Simulation summary

PBEsol run on TiO2 in the rutile structure, (111) film strained 50% of the way to the lattice of RhO2, space group Imma, the ideal rutile cell's axes a ≤ b (remark: the same calculation in PBEsol on the r2SCAN+rVV10 structure missed its lab check) finished: optical dielectric constant along the a axis = 7.27, clamped-ion permittivity along the b axis = 7.27, ε∞ along c = 8.68